First-principles data

| compound | symmetry | system | theory | remark | result | measured |
|---|---|---|---|---|---|---|
| monoclinic W2Ta2C3Si(010) | C2/m | slab thickness = 6.1 Å | PET-MAD-S 1.6 (machine-learned potential) | - | surface energy σ 2.52 J m-2 | - |
| Fe2CoNi | Cm | neutral Ni vacancy, 36-atom cell, from the pure elements | r²SCAN+rVV10 | doubtful: it includes the strain energy of another functional's geometry | formation energy 1.78 eV | - |
| tetragonal CoIrGe4(101) | P4/mmm | slab thickness = 10.0 Å | r²SCAN | - | mean nearest-neighbour distance 2.440 angstrom; film thickness measured between the outermost atomic centers 8.244 angstrom; shortest interatomic distance 2.396 angstrom | - |
| monoclinic In2Bi2Sb2Te9 | C2/m | freestanding sheet, layer number N = 1 | rVV10 | - | ionisation energy 5.34 eV | - |
| Mg2Cd3S4Te | R3m | neutral Cd-on-Mg antisite (next to 1 S and 3 Te), 40-atom cell, from the pure elements | SevenNet-l3i5 (machine-learned potential) | - | formation energy 1.07 eV | - |
| monoclinic TaTbO4(010) | C2/c | slab thickness = 10.9 Å | HSE06 | - | maximum local spin moment 5.909 μB | - |
| CaSnO3 | Cmcm | - | PBEsol | - | electron effective mass m* 0.32 mₑ | - |
| cubic Mo3As | Pm-3n | - | r²SCAN | - | unit cell dimension a 4.942 angstrom; density 9.983 g/cm^3; mean nearest-neighbour distance 2.544 angstrom; average distance d_avg from As to the 12 nearest atoms 2.763 angstrom | - |
| tetragonal AgAuPdY(100) | I-4m2 | slab thickness = 4.2 Å | PBEsol | - | surface energy σ 1.28 J m-2 | - |
| monoclinic Cr2Mg2O7(110) | C2/m | slab thickness = 9.9 Å | HSEsol | - | EA 4.24 eV | - |
| orthorhombic SnCa2O4 | Pbam | - | HLE17 | - | calculated largest energy gap near the Fermi level 3.791 eV; calculated energy separation between the highest filled and lowest empty states 3.791 eV | band gap = 5.05 eV |
| monoclinic AsSe2 | C2/m | freestanding sheet, layer number N = 1 | rVV10 | - | EA 4.35 eV | - |
| cubic MnSrBa2O6 | Fm-3m | - | PBEsol | - | unit cell dimension a 8.352 angstrom; density 5.850 g/cm^3; mean nearest-neighbour distance 2.107 angstrom; average nearest-neighbor distance for oxygen atoms 1.828 angstrom | - |
| monoclinic VTa3Hf2C6 | C2/m | - | HSE12s | - | calculated energy band gap 0.00 eV | - |
| hexagonal Mo3Ti3Ge2Si(10-10) | P-62m | slab thickness = 12.0 Å | r²SCAN | - | electronic DOS in a window of about ±0.2 eV centered on the Fermi energy 0.714 states/eV per atom | - |
| cubic AlIrMn2(110) | F-43m | slab thickness = 4.1 Å | HSE06 | - | electronic DOS in a window of about ±0.2 eV centered on the Fermi energy 0.389 states/eV per atom; spin polarisation near the Fermi level -33.77 %; maximum local spin moment 4.393 μB | - |
| trigonal Al2MoTi3 | P-3m1 | neutral molybdenum on the aluminum site, 54-atom supercell | HISS | - | electronic DOS in a window of about ±0.4 eV centered on the Fermi energy 0.317 states/eV per atom | - |
| monoclinic PtCs4O4(010) | C2/m | slab thickness = 9.9 Å | r²SCAN | - | EA 3.36 eV | - |
| Ti2Ni-type RhHf2 | - | scandium at the hafnium position (6-fold site), site fraction 1/16 | optB88-vdW | - | electronic DOS in a window of about ±0.4 eV centered on the Fermi energy 0.928 states/eV per atom | - |
| Sr3CaO4 | Pm-3m | F substituting for O (next to 6 Sr), 1 in 16 | r²SCAN | - | unit cell dimension a 5.080 angstrom; average bond length at the dopant site (6 nearest neighbors) 2.616 angstrom; change in average atomic volume -0.086 % | - |
| Ti2IrNiCu2Al2 | P-4m2 | neutral Ni-on-Cu antisite (site 2 of 2), 32-atom cell, from the pure elements | HSE06 | doubtful: it includes the strain energy of another functional's geometry | formation energy -0.51 eV | - |
| TiTe5 | Cmcm | sheet, 1 layer | PET-OMat-S (machine-learned potential) | doubtful: it includes the strain energy of another functional's geometry | formation energy -0.36 eV/atom | - |
| orthorhombic ordered Ga0.4Al0.6As0.8Sb0.2 | Imm2 | neutral vacant aluminum site (site 3 of 3), 30-atom supercell | r²SCAN | - | average outward breathing displacement of the defect's nearest neighbours -0.068 angstrom; largest atomic shift in the host crystal 0.110 angstrom | - |
| orthorhombic ordered Mg0.4Cd0.6S0.2Te0.8 | Imm2 | - | SevenNet-0 (machine-learned potential) | without LO-TO splitting | highest optical phonon frequency at Γ 326 cm^-1 | - |
| cubic InCu2Mg(110) | Fm-3m | slab thickness = 4.4 Å | r²SCAN | doubtful | work function φ 4.03 eV | - |
| trigonal NbSi4C5 | P3m1 | neutral vacant carbon site (site 5 of 5), relative to the pure elements, supercell of 70 atoms | LDA | doubtful: it includes the strain energy of another functional's geometry | formation energy 3.73 eV | - |
| rhombohedral Pt4Rh(10-11) | R-3m | slab thickness = 4.8 Å | SOGGA | - | work function φ 5.63 eV | - |
| tetragonal AuNb8(110) | I4/mmm | slab thickness = 6.8 Å | LDA | doubtful: it includes the strain energy of another functional's geometry | surface energy σ 2.99 J m-2 | - |
| hexagonal Pd6FeHf | P6_3/mmc | cobalt at the palladium position (site 2 of 2), site fraction 1/24 | r²SCAN | - | unit cell dimension a 5.568 angstrom; lattice constant c 8.997 angstrom; average bond length at the dopant site (12 nearest neighbors) 2.744 angstrom; change in average atomic volume -0.584 % | - |
| tetragonal NbTi2Ge2(100) | P4/mbm | slab thickness = 10.2 Å | HSEsol | doubtful: it includes the strain energy of another functional's geometry | surface energy σ 2.75 J m-2 | - |
| trigonal Rb3Te2Se | P3 | - | PBEsol | doubtful: the cell and its end members may not have kept one structure | mixing energy relative to RbSe and RbTe in the P-62m structure 6.938 meV/atom | - |
| Ca2AlGa7 | C222 | - | HSE06 | - | calculated energy band gap 0.00 eV | - |